DFT results

formula & system & theory & remark & result \\
\hline
trigonal Ti$_{6}$O(0001)/cubic CdSe(111)A stack & - & r2SCAN+rVV10 & - & minimum distance across the interface d$_{min}$ 2.42 Å; interface dipole (ID) 1.15 eV \\
P4/nmm PrOI(001) on P63/mmc LaSeF(10-10) & - & r2SCAN+rVV10 with HSE06 band edges & 4f levels left out & hole barrier from PrOI into LaSeF -0.82 eV; electron barrier from LaSeF into PrOI 1.06 eV \\
Zr5Si3 on GaSb(001) & - & DFT-r2SCAN & - & specific interfacial energy 0.42 J/m^2 \\
hexagonal NbN(10-10)/orthorhombic YAlO$_{3}$(100) stack & - & r2SCAN+rVV10 & - & minimum distance across the interface d$_{min}$ 2.08 Å; interface dipole (ID) 0.89 eV \\
orthorhombic PbZrO$_{3}$(001) (distorted by relaxation)/cubic Al(100) stack & - & r2SCAN+rVV10 & this method missed its lab check & film material's bulk k-value (static, out-of-plane) 89.1; high-frequency relative permittivity ε$_{∞}$ of the film's bulk crystal along the interface normal 5.72 \\
Si impurity at the Ga site of the NiAl(001)/GaAs(001) heterointerface & 1.56 x 10^14 cm^-2 & DFT-r2SCAN & a lone dopant may differ; an idealized interface; this method failed its lab check on Si and Ge & energy change on moving the impurity from the main interface site to the Ga site in the bulk of GaAs 0.76 eV; substitutional impurity energy on the gallium site in the sixth atomic plane of GaAs, referenced to the principal interface site 0.53 eV; relative energy E$_{rel}$ at the gallium site in the 4th atomic plane of GaAs (main interface site as reference) 0.29 eV; E(Ga site, 2nd GaAs atomic layer) − E(main interface site) 0.00 eV \\
ZnSe(110) contacted by Sr & - & r2SCAN with HSE06 band edges & this method failed a lab check: a barrier's change between two contacts on one III–V crystal; this method failed a lab check: a barrier's change between two nitrides or other such compounds on Si or Ge & n-type Schottky barrier height 0.67 eV; p-type Schottky barrier height 1.62 eV \\
crystalline Mo$_{3}$W on top of a-Al$_{2}$O$_{3}$, with 2 interfacial O atoms per nm² & - & DFT-r2SCAN & a learned potential made the glass; this method failed its lab check & Φ$_{m}$,eff 4.374 eV \\
cubic TmAu(110)/tetragonal SrMoO$_{4}$(101) & - & r2SCAN+rVV10 with HSE06 band edges & this method failed a lab check: a barrier's change between two metals on one substrate; 4f levels left out & n-type Schottky barrier height 0.42 eV; p-type Schottky barrier height 4.76 eV \\
hexagonal Sm(0001)/cubic CaF$_{2}$(110) stack & - & r2SCAN+rVV10 & this method failed a lab check: work of separation & ideal work of separation (W$_{sep}$) 0.82 J/m^2 \\
largely disordered Hf3Pd on amorphous Al2O3 with 7 O/nm² between them & - & DFT-r2SCAN & a learned potential made the glass; this method failed its lab check & Φ$_{m}$,eff 3.542 eV \\
P6/mmm AlB2(10-11) on Imma BaPbO3(001) & - & r2SCAN+rVV10 & this method failed a lab check: work of separation & ideal work of separation (W$_{sep}$) 4.72 J/m^2 \\
tetragonal Sr$_{3}$SiO$_{5}$(101) covered by orthorhombic SiSe$_{2}$(010) & - & r2SCAN+rVV10 with HSE06 band edges & - & hole barrier from SiSe$_{2}$ into Sr$_{3}$SiO$_{5}$ 0.04 eV; electron barrier from Sr$_{3}$SiO$_{5}$ into SiSe$_{2}$ -2.92 eV \\
amorphous La1O0.91N0.39 on monolayer MoTe2 & - & DFT-r2SCAN & a learned potential made the glass; this method failed its lab check & density of the dielectric 5.761 g cm⁻³; gate dielectric optical permittivity ε$_{opt}$ 4.998 \\
cubic AlAs(110)/tetragonal AlInP$_{2}$(112) [zincblende (110)] stack, fit 4 & - & r2SCAN+rVV10 & - & ideal work of adhesion 1.07 J/m^2; closest atomic contact across the interface 2.35 Å; interfacial dipole step Δ$_{dip}$ 0.01 eV \\
cubic LaAlO$_{3}$(110) covered by rhombohedral Cs$_{2}$O(0001) & - & r2SCAN+rVV10 with HSE06 band edges & - & hole barrier from Cs$_{2}$O into LaAlO$_{3}$ 4.06 eV; electron barrier from LaAlO$_{3}$ into Cs$_{2}$O 1.46 eV \\
Sr on ZnS(110) & - & DFT-r2SCAN & - & specific interfacial energy -3.95 J/m^2 \\
tetragonal AgGaS$_{2}$(103) covered by tetragonal CuAlSe$_{2}$(103), fit 2 & - & r2SCAN+rVV10 with HSE06 band edges & not checked against measurements & hole barrier from CuAlSe$_{2}$ into AgGaS$_{2}$ 0.50 eV; electron barrier from AgGaS$_{2}$ into CuAlSe$_{2}$ 0.54 eV \\
Ti5Si3 on H-terminated diamond(111) & - & r2SCAN with HSE06 band edges & this method failed its lab check & n-type Schottky barrier height 4.77 eV; p-type Schottky barrier height 0.52 eV \\
crystalline TiN on top of a-ZrO$_{2}$, with 7 interfacial O atoms per nm² & - & r2SCAN with HSE06 band edges & a learned potential made the glass; doubtful & p-type Schottky barrier height 2.879 eV \\
tetragonal Zr$_{3}$Ge(110)/orthorhombic GdScO$_{3}$(100) stack & - & r2SCAN+rVV10 & - & minimum distance across the interface d$_{min}$ 2.06 Å; interface dipole (ID) 1.32 eV \\
Y(0001) on a fluorite-structured SrF$_{2}$(111) substrate & - & r2SCAN+rVV10 with HSE06 band edges & - & n-type Schottky barrier height 1.58 eV \\
AlGaN$_{2}$(0001) contacted by Zr$_{6}$FeAl$_{2}$ & - & r2SCAN with HSE06 band edges & this method failed its lab check & n-type Schottky barrier height 1.24 eV; p-type Schottky barrier height 2.94 eV \\
largely disordered Al$_{3}$Be on top of a-ZrO$_{2}$, with 4.5 interfacial O atoms per nm² & - & DFT-r2SCAN & a learned potential made the glass & metal work function after separation from the dielectric 4.475 eV \\